Simulation summary

| compound | symmetry | system | functional | remark | frequency of the lowest Γ-point optical mode (negative values denote imaginary frequencies) [cm⁻¹] |
|---|---|---|---|---|---|
| orthorhombic Pb3CaO4 | Cmmm, #65 | - | PBEsol | doubtful: two programs disagree under PBEsol | -116.2 |
| rhombohedral HgZnSSe | R3m, #160 | -1.5% biaxial strain in the (0001) plane | Stillinger-Weber (force field) | - | 74.76 |
| orthorhombic YSc2Si4 | Immm, #71 | - | HSE06 | - | 119.0 |
| monoclinic MnMoO4 | C2/c, #15 | - | rVV10 | not the ground state | 76.77 |
| Sc8TeO3 | I4mm | - | MACE-MPA-0 (machine-learned potential) | - | 50.36 |
| hexagonal Sn4C2TeSe | P-6m2, #187 | - | SevenNet-l3i5 (machine-learned potential) | doubtful: it relaxed to a cell whose proportions differ from the given one's by over 8% | -116.6 |
| rhombohedral MnNbO3 | R-3, #148 | - | PET-OMat-S (machine-learned potential) | - | -222.4 |
| cubic CsSrH3 | Pm-3m, #221 | +2% uniaxial strain along [001], other dimensions held | r2SCAN | - | 64.37 |
| tetragonal NbRuCo2 | I4/mmm, #139 | - | SevenNet-0 (machine-learned potential) | doubtful: it relaxed to a cell whose proportions differ from the given one's by over 8% | 100.0 |
| hexagonal Ta12AlSi5C6 | P-62m, #189 | - | PET-OMAD-S (machine-learned potential) | - | 73.32 |
| triclinic In5SnBi2AsTe | P1, #1 | - | MACE-MPA-0 (machine-learned potential) | - | 37.74 |
| orthorhombic Lu3NbO7 | Pnma, #62 | - | MACE-MPA-0+D3(BJ) (machine-learned potential) | - | 33.68 |
| trigonal Li2Ta2SeS3 | P3m1, #156 | - | MACE-MPA-0 (machine-learned potential) | - | 36.32 |
| tetragonal LuNb2Al4 | I4/mmm, #139 | - | optB88-vdW | - | 76.88 |
| NbS2 | - | freestanding sheet, -1% uniaxial strain in its plane, at right angles to a shortest lattice vector | PBEsol | - | 228.4 |
| tetragonal Ag2BaNb2O7 | I4/mmm, #139 | - | MACE-MPA-0 (machine-learned potential) | - | -180.2 |